First-principles data

| Formula | Case | Theory | Remark | Result |
|---|---|---|---|---|
| freestanding (100)-oriented monoclinic Hf₀.₅Zr₀.₅O₂ (P21/c) thin film with a thickness of 12 cation layers | alternating Hf and Zr planes, bare surfaces | LDA on r2SCAN+rVV10 geometries | not checked against measurements | surface energy per unit area (mean of both faces) 1.92 J/m^2; energy difference E − Em (m: bulk monoclinic P21/c phase) 273.4 meV per cation; unsigned vacuum potential jump ΔV_vac between opposite faces 0.00 eV |
| vacuum-separated HfO₂ (100) slab containing 10 cation planes and constructed from the tetragonal structure (space group P42/nmc) | Miller indices referred to a 3.6 × 3.6 × 5.2 Å cell, clean surface | one-shot HSE06 on r2SCAN+rVV10 orbitals and geometries | not checked against measurements; it may have no barrier to the lower form; only metastable | surface energy per unit area (mean of both faces) 1.58 J/m^2; energy difference E − Em (m: bulk monoclinic P21/c phase) 519.2 meV per cation |
| a free-standing (112) film of 8 cation layers cut from tetragonal (P42/nmc) ZrO2 | indexed on a 3.6 × 3.6 × 5.2 Å cell, with 3 HCl taken up on each face per 37 Å² cell | r2SCAN on r2SCAN+rVV10 geometries | not checked against measurements; it may have no barrier to the lower form; only metastable | surface energy per unit area (mean of both faces, relative to the crystal and free HCl at 0 K) -0.39 J/m^2; E_form from bulk monoclinic P21/c and free molecular HCl at 0 K -33.5 meV per cation; total-energy change on adsorption per HCl added to the pristine slab (negative if stabilizing) -1.619 eV |